Calculated properties

Y2CoTi2N5 [C2/m, monoclinic] / r²SCAN / formation energy: -1.55 eV per atom
CsRbPa2Te6 [Fm-3m] / r2SCAN+rVV10 / net magnetic moment: 0.00 μB per atom
NaCdP [P6_3/mmc, hexagonal], (0001) surface / r²SCAN / surface energy: 0.36 J/m²
Ti5NiN [Cmcm] / r²SCAN / density: 5.15 g/cm³ / energy above competing phases: 63 meV/atom / cohesive energy: 5.39 eV/atom / states at Fermi level: 0.93 per eV per atom
SrCu2Sn2Bi4 [P4/mmm, tetragonal] / r²SCAN / formation energy: -0.05 eV per atom
Mg4Ni2TcO8 [Pmmn, orthorhombic] / r2SCAN+U / volume: 10.1 Å³ per atom
Sn3Te2S10 [C2/m, monoclinic] / r2SCAN+rVV10 / volume: 23.9 Å³ per atom
GeRuO4 [P2_1/c, monoclinic] / r²SCAN / density: 6.61 g/cm³ / cohesive energy: 5.09 eV/atom
Co2ClF3 [P-1, triclinic] / r2SCAN+U+rVV10 / largest atomic moment: 2.65 μB / magnetisation: 0.21 T / lead of parallel spins over the best other order: -8 meV per magnetic atom
ZrTi2Ni3As [Pmmn] / r²SCAN / net magnetic moment: 0.00 μB per atom
Ge2ON2 [Pnnm, orthorhombic] / r²SCAN / shear modulus: 60 GPa / Young's modulus: 127 GPa
Pd2AuGaO5 [P-1, triclinic] / r²SCAN / formation energy: -0.80 eV per atom
thorium(IV) carbide [Cmcm, orthorhombic], (011) surface / r²SCAN / surface energy: 0.95 J/m²
silicon(IV) oxide [C2/m, monoclinic] / r²SCAN / shear modulus: 164 GPa / Young's modulus: 406 GPa [measured: SiO2 (amorphous): shear modulus 30 GPa, Young's modulus 70 GPa (bulk)]
KCoO2 [I-42d], (110) surface / r²SCAN / surface energy: 0.59 J/m²
Sr2InO3I [P4/nmm, tetragonal] / r2SCAN+rVV10 / volume: 20.0 Å³ per atom
PbWS4 [I4_1/a, tetragonal] / r2SCAN+rVV10 / bulk modulus: 42 GPa
ordered TlSe0.5S0.5 [P4/mbm, tetragonal] / HSE06+D3 / net magnetic moment: 0.00 μB per atom
Mg2Au [Pnma, orthorhombic] / r²SCAN / formation energy: -0.52 eV per atom
Sr2C2S [R-3m, rhombohedral] / r2SCAN+rVV10 / formation energy: -1.05 eV per atom
scandium(III) fluoride [P-3m1, trigonal] / r²SCAN / electronic permittivity by r2SCAN: 2.63
KBi2ScHfOs2O12 [R3, rhombohedral] / HSE / largest atomic moment: 1.38 μB / magnetisation: 0.00 T / lead of parallel spins over the best other order: -48 meV per magnetic atom
NiOs2O6 [P4_2/mnm, tetragonal] / r2SCAN+U / volume: 10.7 Å³ per atom
NbMn2GaC2 [P63/mmc], double counting: fixed, bands: r2scan, kelvin: 600 / r2SCAN+DMFT at 600 K with a fixed double counting / magnetic ions' share of the states at the poorer edge of the gap by DMFT, taken as 0 if there is no gap or a wide band sets it: 0.00 %